Computed values

At the WC level, La2PdCuO6 in R-3, #148 shows an average DOS within approximately ±0.2 eV of the Fermi level of 0.479 states/eV per atom.

According to r2SCAN+rVV10, CuP2WSe6 in C2, #5 (remark: doubtful: a missing or small moment may come from starting with too little spin, or none) has an E_form of -0.07 eV per atom.